HSE06 gives the Cl5 Fr2 Mo1 O1 (100) surface (I4mm) (7.3 Å thick film) a total magnetic moment per atom of 0.1 μB/atom. GAM predicts that the Al1 Fe2 (001) surface (I41/amd) (5.6 Å thick film) has a total magnetic moment per atom of 1.6 μB/atom. r2SCAN gives the Co2 Ni1 Pd2 (11-20) surface (R3m) (3.9 Å thick film) a total magnetic moment per atom of 1.1 μB/atom. PBEsol gives the Ca1 Fe2 P1 Si1 (100) surface (I4mm) (3.9 Å thick film) a total magnetic moment per atom of 0.6 μB/atom. HISS gives brannerite UTi2O6 a total magnetic moment per atom of 0.2 μB/atom. LDA predicts that Au3 Cr3 Pt2 (Cmmm) (remark: not the ground state) has a total magnetic moment per atom of 1.4 μB/atom. MS-B86bl gives Y2Co2Ga (C2/c) a total magnetic moment per atom of 0.2 μB/atom. r2SCAN gives Br1 Eu2 P1 (R-3m) a total magnetic moment per atom of 3.5 μB/atom. PBEsol predicts that the (11-20) surface of Pt2NiAg (R-3m) (5.5 Å film) has a total magnetic moment per atom of 0.4 μB/atom. PBEsol predicts that a (110)-cut slab of Hg1 Pt1 (approximately 8 Å thick, with Mn on the outermost Hg sites) has a total magnetic moment per atom of 1.2 μB/atom. PBEsol gives the (100) surface of Mn3Fe4 (C2/m) (8.0 Å film) a total magnetic moment per atom of 1.9 μB/atom. HISS predicts that the Co3 Cu1 Pt4 (110) surface (P4/mmm) (5.7 Å thick film) (remark: doubtful: the cells may be in different spin or electronic states, so their differences needn't come from the stated change) has a total magnetic moment per atom of 1.1 μB/atom. r2SCAN+D3(BJ) predicts that Cl1 Er1 H1 (R-3m) has a total magnetic moment per atom of 0.9 μB/atom. r2SCAN predicts that Hf1 Ir1 Mn3 Ti3 (Pmmm) (remark: doubtful) has a total magnetic moment per atom of 0.2 μB/atom. HSE06 gives the Fe3 Mn1 Ni3 Pt1 (010) surface (Imm2) (9.0 Å thick film) a total magnetic moment per atom of 2.1 μB/atom. PBEsol predicts that Ga1 Ru1 U1 (P-62m) has a total magnetic moment per atom of 0.5 μB/atom. PBEsol predicts that the Au3 V2 (110) surface (P4/nmm) (9.3 Å thick film) (remark: not the ground state; doubtful: the cells may be in different spin or electronic states, so their differences needn't come from the stated change) has a total magnetic moment per atom of 0.4 μB/atom. r2SCAN predicts that the O12 Re1 Sc6 (10-11) surface (R-3) (11.7 Å thick film) has a total magnetic moment per atom of 0.1 μB/atom. vdW-DF2 gives the (110) surface of Cs2NaTiCl6 (Fm-3m) (14.6 Å film) a total magnetic moment per atom of 0.1 μB/atom. r2SCAN gives Co3 Pt4 W2 (C2/m) a total magnetic moment per atom of 0.4 μB/atom. HSE06 gives the Ag1 Gd2 Zn1 (110) surface (P4/mmm) (5.1 Å thick film) a total magnetic moment per atom of 4.1 μB/atom. PBEsol gives a (100)-cut slab of Fe2 Ni5 Pt2 (~12 Å thick, indexed on the ordered crystal's axes) a total magnetic moment per atom of 1.1 μB/atom. PBEsol gives the Mn1 Pd10 (001) surface (C2/m) (11.8 Å thick film) a total magnetic moment per atom of 0.5 μB/atom. PBEsol gives the Al6 Fe5 Ni1 (010) surface (Cmmm) (18.1 Å thick film) (remark: doubtful) a total magnetic moment per atom of 0.3 μB/atom.